* Y3Pd2Zn7 [R-3m]: r²SCAN electrons per atom (filled shells, Y 4d) 2.5, band centre from the Fermi level (filled shells, Y 4d) -2.00 eV, electrons per atom (filled shells, Pd 4d) 9.5, band centre from the Fermi level (filled shells, Pd 4d) -3.10 eV, electrons per atom (filled shells, Zn 3d) 10, band centre from the Fermi level (filled shells, Zn 3d) -7.37 eV
* KMoO2(PO4) [Fddd]: r²SCAN electrons per atom (filled shells, O 2p) 4.9, band centre from the valence band top (filled shells, O 2p) -2.52 eV
* Zr4GeP [P4/mcc, no. 124]: r²SCAN electrons per atom (filled shells, P 3p) 3.6, band centre from the Fermi level (filled shells, P 3p) -4.40 eV
* K2Mn(SO4)2·4H2O [P-1]: r²SCAN+U electrons per atom (filled shells, K 3p) 6.0, band centre from the valence band top (filled shells, K 3p) -11.97 eV, electrons per atom (filled shells, Mn 3d) 5.2, band centre from the valence band top (filled shells, Mn 3d) -1.77 eV, electrons per atom (filled shells, H 1s) 0.4, band centre from the valence band top (filled shells, H 1s) -8.07 eV
* Hf4GaN2 [Cmcm]: r²SCAN electrons per atom (filled shells, N 2p) 4.1, band centre from the Fermi level (filled shells, N 2p) -5.54 eV
* LiTl2CrCl6 [P-3m1]: r²SCAN+U+rVV10 electrons per atom (filled shells, Tl 6s) 2.0, band centre from the valence band top (filled shells, Tl 6s) -2.74 eV, electrons per atom (filled shells, Tl 6p) 0.7, electrons per atom (filled shells, Cr 3d) 4.5, band centre from the valence band top (filled shells, Cr 3d) -1.98 eV, electrons per atom (filled shells, Cl 3p) 5.5
* TmTiGe [P4/nmm, no. 129]: r²SCAN electrons per atom (filled shells, Ge 4p) 3.3, band centre from the Fermi level (filled shells, Ge 4p) -2.55 eV
* Rb2Cr3As3 [Amm2]: r²SCAN electrons per atom (filled shells, Rb 4p) 6.0, band centre from the Fermi level (filled shells, Rb 4p) -12.45 eV, electrons per atom (filled shells, Cr 3d) 5.0, band centre from the Fermi level (filled shells, Cr 3d) -2.07 eV, electrons per atom (filled shells, As 4s) 1.7, band centre from the Fermi level (filled shells, As 4s) -10.71 eV